DFT results

α-cristobalite SiO₂(101) surface with 4.9 single silanol groups per nm², Hf atom (in C6H20HfN3O3Sn; bonded to 2 O and 3 N) of the adsorbed product of the step Sn-O-H* + Hf(NMe2)4 → Sn-O-Hf(NMe2)3* + HNMe2 (earlier: SnCl4 binds at O-H and loses Cl as HCl, then H2O replaces the grafted group's Cl with OH, releasing HCl (three times)), coverage 0.61 per nm² / PBEsol ΔSCF on r2SCAN+rVV10 geometries (remark: its lab check passed, but had no case like this; its calibration, in a metal, may not carry over; the product may have lower forms; less sure for a transition metal in a compound) / Hf 4f7/2 binding energy (referenced to the vacuum level of the adsorbate-free surface, calibrated to one measured line): 21.25 eV
clean m-HfO₂(-111), surface Hf atom (bonded to 5 O, and to F of the adsorbate; 1.2 Å below the adsorbate-free surface's top heavy atom) beside reacted WF6 (split into F5W (on Hf and O) and F (on Hf)), coverage 0.76 per nm² / HSE06 ΔSCF on r2SCAN+rVV10 geometries (remark: its lab check passed, but had no case like this; its calibration, in a metal, may not carry over; other products may be lower; less sure for a transition metal in a compound) / Hf 4f7/2 binding energy (referenced to the vacuum level of the adsorbate-free surface, calibrated to one measured line): 22.00 eV